First-principles data

We ran PBE on orthorhombic OSeTa (Cmmm) and found that its V/N is 17 Å^3/atom.
We ran PBE+D3(BJ) on trigonal Se₃TeW₂ (P3̄m1) and found that its direction-averaged hole mass m_h (harmonic mean) is 1.352 mₑ, its arithmetic mean of the Voigt and Reuss shear moduli is 44.09 GPa, its Young's modulus (Voigt–Reuss–Hill average) is 104.6 GPa, its c11 is 187.0 GPa and its c12 is 32.62 GPa.
When RuAl3 (R-3m) is calculated with PBEsol, the ΔE_f is -0.2 eV per atom.
When 3R-CaSi2 (R-3m) (-2.4% biaxial strain in the (0001) plane) is calculated with PBEsol, the minimum optical phonon frequency ω_min at the Γ point (imaginary modes negative) is 175.5 1/cm.
We ran PBEsol on orthorhombic O₅Ta₂ (Pmmn) and found that its computed bandgap is 2.1 eV. As measured, O5Ta2 (phase not stated) has a band gap of 4.0 eV (approximate).
When trigonal CHf₂N₅Zr₄ (P3m1) is calculated with PBEsol, the N(E) within ~0.4 eV of E_F is 0.289 states/eV per atom.
When orthorhombic F₄MgZn (Cmmm) (uniaxial strain ∥ [010]: +1.6%, transverse dimensions constant) is calculated with PBE, the computed lowest direct bandgap is 5.079 eV.
We ran r2SCAN+D3(BJ) on cubic AlSb (+2.4% equibiaxial strain in (111)) and found that its computed bandgap is 1.1 eV. In experiments on unstrained AlSb (F-43m), the band gap is 1.6 eV (300 K).
When rhombohedral Co₄CrFeGe₂ (R3̄m) (+2% equibiaxial strain in (0001)) is calculated with PBEsol, the maximum site-projected spin moment is 2.852 μB and the average in-plane normal stress (+ tensile, − compressive) is 8.399 GPa.
When TiMo2ReS8 (Pmm2) is calculated with r2SCAN+SOC, the N(E) within ~0.4 eV of E_F is 0.397 states/eV per atom.
We ran PBEsol on Heusler Co₂MnSb (Fm3̄m) and found that its computed bandgap is 0.0 eV.
We ran CHGNet 0.3.0 (machine-learned potential) on SrAl2TiO6 (P4/mmm) (remark: without LO-TO splitting) and found that its highest Γ-point phonon frequency is 907 1/cm.
We ran PBE on orthorhombic CaO₄Zn₃ (Amm2) and found that its electron effective mass m* is 0.20 mₑ.
We ran PBEsol on monoclinic Nb₂O₉Rb₃Ta (Cm) and found that its V/N is 13 Å^3/atom.
When Mg2CdZn2Se5 (Imm2) is calculated with r2SCAN, the direction-averaged hole mass m_h (harmonic mean) is 0.477 mₑ.
We ran PET-OMat-S (machine-learned potential) on cubic AgNNi₃ (Pm3̄m) and found that its ΔE_f is 0.0 eV per atom.
We ran PET-OMAD-S (machine-learned potential) on orthorhombic KO₄SrV (Pnma) (-3% equibiaxial strain in (100)) and found that its E(ε) − E(0) is 10.36 meV atom⁻¹ and its average in-plane normal stress (+ tensile, − compressive) is -3.761 GPa.
When hexagonal S₄SbV (P6₃/mmc) is calculated with optB86b-vdW, the magnetic moment per atom is 0.1 μB per atom.
When hexagonal MoS₈W₃ (P6̄m2) is calculated with PBE+D3(BJ), the minimum optical phonon frequency ω_min at the Γ point (imaginary modes negative) is 20.45 1/cm.
We ran SevenNet-0 (machine-learned potential) on orthorhombic Ge₂NiTi (Pmn2₁) (remark: doubtful: it relaxed to a cell whose proportions differ from the given one's by over 8%) and found that its V/N is 15 Å^3/atom.
We ran Stillinger-Weber (force field) on trigonal Cd₂SSe (P3m1) (+2.25% equibiaxial strain in (0001)) and found that its E(ε) − E(0) is 9.964 meV atom⁻¹ and its average in-plane normal stress (+ tensile, − compressive) is 2.631 GPa.
We ran PBEsol on MoFeIr2B2 (Pmn21) (-2% biaxial strain in the (010) plane) and found that its N(E) within ~0.4 eV of E_F is 0.589 states/eV per atom, its spin polarisation in the vicinity of the Fermi level is -0.47 %, its maximum site-projected spin moment is 2.063 μB, its E(ε) − E(0) is 10.61 meV atom⁻¹ and its average in-plane normal stress (+ tensile, − compressive) is -7.483 GPa.
We ran CHGNet 0.3.0 (machine-learned potential) on orthorhombic Co₂NiRuSi₈ (Cmmm) (remark: doubtful: it relaxed to a cell whose proportions differ from the given one's by over 8%) and found that its V/N is 14 Å^3/atom.
When TlGaBiI (P63mc) is calculated with PET-OMAD-S (machine-learned potential) (remark: without LO-TO splitting), the highest Γ-point phonon frequency is 173 1/cm.